DFT results

When NaSrP [P-62m] is calculated with HSE06, the calculated band gap is 2.00 eV.

When Hg4TaCl6 [Cmcm] is calculated with r2SCAN+rVV10, the lowest plasma frequency of any direction is 0.24 eV, the highest plasma frequency of any direction is 6.46 eV, the root-mean-square Fermi velocity is 15.13 10⁵ m/s, the resistivity times mean free path is 48.3 10⁻¹⁶ Ω m², the resistivity times mean free path, along the best axis is 18.0 10⁻¹⁶ Ω m² and the spin polarisation of the current, negative for the minority spin is 0.0 %.

When Rb2Al2Sb2O7 [P-3m1] is calculated with r²SCAN, the electron effective mass is 0.75 electron masses.

When K2NiP2 [Cmcm] (gap: HSE06, wavelength: 589, thickness: 500) is calculated with r2SCAN+rVV10 with independent particles and HSE06's gap, the electronic permittivity by independent particles is 6.88.

We ran r2SCAN, of the electrons alone, at long wavelengths on calcite-type GaBO3 and found that its refractive index is 1.859 and its birefringence is 0.092.

We ran r²SCAN on Ca3La2Zn5Se4 [R-3m] and found that its magnetic moment is 0.00 μB per atom.

We ran r²SCAN on β-InGaO3 and found that its electron effective mass is 0.25 electron masses.

We ran r²SCAN on RbNaTa2O6 [Amm2] and found that its volume is 12.7 Å³ per atom.